r2SCAN predicts that the (10-14) surface of corundum-type In2O3 (R-3c) has a surface energy γ of 1.51 J m-2.
r2SCAN gives a (001) slab of ordered K1.5Na0.5RuO4 (C2/c) a surface energy γ of 0.36 J m-2.
r2SCAN predicts that a (151) slab of niobium boride (Nb2B3) (Cmcm) has a surface energy γ of 2.74 J m-2.
r2SCAN predicts that a (101) slab of titanium rhodium silicide (TiRhSi) (Pnma) has a surface energy γ of 2.22 J m-2.